When an O vacancy near the interface of amorphous HfO2 on amorphous Al2O3 (0.3 Å into the amorphous Al2O3 from interface 2, at a site bonded to 1 Al + 2 Hf) is calculated with DFT-HSE06 (remark: one site in one model; a metastable level; this method missed its lab check; includes rebonding), the vertical level above valence band of amorphous HfO2 (charge +1 to 0) is 4.81 eV, the relaxation energy after the vertical transition (charge +1 to 0) is 1.49 eV, the vertical level above valence band of amorphous HfO2 (charge 0 to +1) is 1.87 eV, the relaxation energy after the vertical transition (charge 0 to +1) is 1.45 eV and the mass-weighted displacement ΔQ between the charge states (+1/0) is 5.5 amu^½ Å.

We ran HSE06 on r²SCAN geometries on an O atom (bonded to 2 In, 1 Ga and 1 Zn; 3.60 Å from the defect) at an O vacancy (charge 0; the missing O was bonded to 3 In and 1 Zn; nearest metals Zn at 1.8 Å, In at 1.9 Å, In at 2.1 Å, In at 2.2 Å and In at 3.6 Å) in In-Ga-Zn oxide (amorphous, 2:1:1 metal atomic ratio) (remark: such values missed their lab check; a learned potential made the glass; includes a lasting rearrangement of the glass) and found that its quadrupole coupling C_Q of ¹⁷O is 1.45 MHz.

When the reaction InMe3 → InC2H6* + CH3* (InMe3 = trimethylindium) on amorphous Al2O3 with 7.2 OH per nm² (1.11 nm² cell) is calculated with optB88-vdW//r²SCAN+rVV10 (remark: r2SCAN+rVV10 missed its lab check on barriers; one patch of a glass that a learned potential made; the slab has a lower form), the transition-state energy (relative to the separated reactants) is -0.88 eV.

We ran r²SCAN+rVV10 on a SrTiO3–BaTiO3 perovskite superlattice with (001) orientation (3 and 1 cation planes in turn, stress-free, space group Cm, pseudocubic axes a ≤ b) (remark: not checked against measurements; the cell is polar, so this may be a frozen ferroelectric's response; its symmetry isn't settled; omits the quantum motion that keeps real SrTiO3 non-polar) and found that its ionic polarization from formal charges is 14.6 μC/cm².

We ran r²SCAN ΔSCF on r²SCAN+rVV10 geometries on a surface Mg atom (bonded to 3 O, and to F of the adsorbate; 0.6 Å above the adsorbate-free surface's top heavy atom) beside reacted F2 (split into 2 × F (on Mg)) on bare MgO(100) (coverage 0.71 per nm²) (remark: its lab check passed, but had no case like this; its calibration, in a metal, may not carry over; other products may be lower) and found that its core-level Mg 2p3/2 binding energy (from the vacuum level of the adsorbate-free surface, calibrated to one measured line) is 54.37 eV.

We ran r²SCAN+rVV10 on Gd_Hf at the 180° domain wall on (010) in polar orthorhombic HfO2 (space group Pca2_1) (tetragonal order parameter of equal sign on both sides, polar layers in registry, charge q = -1, defect at (0, 0, 0) referred to the nonpolar parent cell, 53 Å² of wall per defect, wall moves by O shifting within its tetrahedral cation cage) (remark: not checked against measurements) and found that its barrier for the same area of wall without the defect is 0.264 eV.

When CH3C(O)CHC(CH2)O adsorbed on Rh(111) with an B precoverage of 23.5 nm⁻² (surface cell area 1.57 nm²) is calculated with r²SCAN+rVV10//rev-vdW-DF2 (remark: the same calculation in rev-vdW-DF2 missed its lab check on clean surfaces; the surface itself rearranges; the layer has a lower arrangement that the search missed; the search may have missed a lower arrangement of the layer; the slab's lower magnetic state isn't used; the clean surface's cell may differ in width), the change in adsorption energy from the clean surface (positive if weaker) is -1.80 eV.

When the reaction O-GaMe2* + N2O → O-GaMe(OMe)* + N2 (oxidant's insertion; following O-H* + GaMe3 → O-GaMe2* + CH4; the grafted Ga is bonded to one O and one OH of the surface) on hydroxylated β-Ga2O3(010) with a terminal-OH coverage of 5.8 per nm² and a bridging-OH coverage of 5.8 per nm² (1.37 nm² surface cell) is calculated with transition-state theory on r²SCAN+rVV10 (remark: not checked against measurements), the log10 of the rate constant of crossing the barrier in s⁻¹ (from the adsorbed state, 300 °C) is -5.2 and the log10 of the rate constant of crossing the barrier in s⁻¹ (from the adsorbed state, 400 °C) is -2.5.

We ran B2GP-PLYP-D3(BJ)//ωB97X-D3(BJ) on the gas-phase dissociative electron attachment e⁻ + CH2FCHF2 → CHF2CHF⁻ (as loosely held pieces) + H (parent molecule: 1,1,2-trifluoroethane) (remark: not checked against measurements) and found that its thermochemical threshold energy at 0 K is 2.32 eV.

We ran r²SCAN+rVV10 on a 4-atom Ti cluster adsorbed on Si(111) whose top Si atoms each carry one CH3 (before reaction with the surface) (remark: this method missed its lab check; a much lower form may have been missed; rests on an intact structure that is metastable against reacting with the surface; the flat form may be barely stable, or a saddle) and found that its energy of the heaped or upright form less the flat-lying form is -2.98 eV.

We ran LAK on r²SCAN geometries on an O atom (neighbours In at 2.06 Å (which has 3 O), Ga at 2.12 Å (5 O), In at 2.15 Å (6 O), In at 2.34 Å (5 O); 3.04 Å from the defect) at an O vacancy (charge +1; the missing O was bonded to 1 In, 1 Ga and 1 Zn; nearest metals In at 1.8 Å, Zn at 2.0 Å, Ga at 2.8 Å, In at 3.6 Å and Zn at 4.0 Å) in low-density amorphous InGaZnO4 (4.75 g/cm³) (remark: not checked against measurements; a learned potential made the glass; this form is never the stable one in HSE06) and found that its isotropic ¹⁷O hyperfine coupling is -34.9 MHz, its principal ¹⁷O hyperfine value (smallest in size) is -22.1 MHz, its principal ¹⁷O hyperfine value (middle in size) is -22.5 MHz and its principal ¹⁷O hyperfine value (largest in size) is -60.2 MHz.

We ran r²SCAN+rVV10 on a single Mo adatom on a 1-ML pseudomorphic Cu overlayer on Co(0001) (remark: this method missed its lab check on metal adatoms; the added element's arrangement is assumed) and found that its adsorption energy from the free atom (negative if bound) is -2.750 eV.